tetragonal strontium aluminum oxide (Sr$_2$AlO$_4$) [I4/mmm, tetragonal]
functional: PBEsol
bulk modulus: 123 GPa

orthorhombic lutetium manganese nickel silicide (Lu$_2$Mn$_3$NiSi$_4$) [C222, orthorhombic]
functional: MACE-MPA-0 (machine-learned potential)
bulk modulus: 118 GPa

monoclinic ordered Hg$_{0.5}$Cd$_{0.5}$Se$_{0.75}$Te$_{0.25}$ [Pm, monoclinic]
functional: r2SCAN
bulk modulus: 47 GPa